formula & symmetry & case & method & result \\
\hline
layered lithium cobalt oxide & R$\bar{3}$m & - & GW (G0W0 from PBEsol) & theoretical electronic band gap 1.84 eV \\
MgCdHg$_2$Te$_4$ & Pmm2 & - & PBEsol & mean atomic volume 34.5 Å³ per atom \\
IrCuGa$_6$ & P$\bar{6}$m2 & under an applied pressure of 4 GPa & PBEsol & DOS near E$_F$ (about ±0.2 eV) 0.385 states/eV per atom \\
Be$_2$TeS & P$\bar{4}$m2 & - & AM05 & elastic stiffness coefficient c$_{13}$ 52.30 GPa; elastic stiffness coefficient c$_{33}$ 124.1 GPa; elastic stiffness coefficient c$_{44}$ 62.83 GPa \\
BaCrB3O7 & Cmme & - & PBE+U & cell parameter a 8.294 Å; b-axis lattice constant 12.20 Å; lattice parameter c 4.664 Å \\
K$_2$BiNbO$_6$ & Fm$\bar{3}$m & - & r2SCAN & mean atomic volume 13.8 Å³ per atom \\
ScInN$_2$ & R$\bar{3}$m & - & r2SCAN & mean atomic volume 12.0 Å³ per atom \\
double perovskite Ba2MgWO6 & Fm-3m & +1.6% biaxial strain in the (001) plane, other dimensions held & HSE06@PBE & theoretical lowest direct band-gap energy E$_{dir}$ 4.704 eV \\